Computed values

At the r2SCAN+rVV10 level, Pd₂HgP₂S₂ in P2₁/c, #14 shows a static dielectric constant of 12.4. At the HSE level, RbNaBe₂(BO₃)₂ in P3̄m1, #164 shows a theoretical bandgap of 4.86 eV. According to the Bethe-Salpeter equation (on r2SCAN's bands), NaH in Fm-3m has a Bethe-Salpeter binding energy Eb of the first singlet exciton of 1.367 eV, an energy offset ΔE of the lowest optically bright exciton from the lowest singlet state of 0.000 meV, a total oscillator strength of the lowest bright exciton of 40.87 per nm³, a first bright exciton's oscillator strength in its most strongly absorbed polarisation of 40.9 per nm³ and a singlet–triplet exchange splitting of the lowest exciton of 544.2 meV. According to r2SCAN+rVV10, TlLuTe₂ in R3̄m, #166 has a lowest optical phonon frequency ω_opt(Γ) of 43 cm-1 and a maximum phonon frequency ω_max of 160 cm-1. According to Boltzmann equation in PET-MAD, on a structure that the potential relaxed and DFT didn't, Bi₂InS₄Cl in C2/m, #12 (temperature: 300) has a MLIP-BTE ⟨κ_lat⟩ at 300 K of 1.04 W/(m K), a lattice contribution to the thermal conductivity at 300 K, maximum over all directions (Boltzmann transport, machine-learnt potential) of 1.51 W/(m K), an average lattice thermal conductivity without isotope scattering at 300 K from the Boltzmann transport equation with a machine-learned interatomic potential of 1.05 W/(m K), a MLIP-predicted mean relative line width of the phonon modes at 300 K from the Peierls-Boltzmann equation of 5.7 %, a relative coherence contribution to the lattice thermal conductivity at 300 K (BTE, machine-learned potential) of 20 % and a relative contribution of four-phonon processes to the scattering of heat-carrying modes at 300 K, from the Boltzmann transport equation with a machine-learned potential of 16 %. According to r2SCAN, from the optical spectrum, CsCl-type YTl in Pm3̄m, #221 has a plasma frequency ωp of the free electrons of 4.30 eV. According to r²SCAN, TlPaO4 in P4/nbm has a density ρ of 10.39 g/cm3 and a cohesive energy of 5.85 eV per atom. At the r²SCAN level, Na3Pd4As4 in Pmmm shows a width of the photon-energy range with indefinite permittivity of 0.00 eV, a C* of 14, a color coordinate L* of 74, an a* (redness/greenness) of 1, a yellowness (b*) of 14 and a minimum ħω_p over polarizations of 3.14 eV.